{"formula": "(112̄0)-oriented Nb₃CN₂ surface", "sg": "P6̄m2", "case": "d_slab = 6.0 Å", "xc": "SevenNet-l3i5 (machine-learned potential)", "surface energy [J/m2]": 2.71}